Calculated properties

crystal	space group	system	theory	result
Rb2PdBrCl2I	Amm2	-	PET-MAD-S 1.6+D3(BJ) (machine-learned potential)	polycrystalline transverse sound velocity 1.506 km s⁻¹; Debye temperature from elastic wave velocities 153.1 K
Sr2CuGe2O7	P-421m	-	r²SCAN	maximum site-projected spin moment 0.703 μB
Ru5Pt7	Cm	-	HISS	DOS within ~0.4 eV of EF 0.659 states/eV per atom
tetragonal Ca2AsH	No. 129	(1 0 0) facet, 8.7 Å film	HSE03	calculated minimum direct band gap 1.947 eV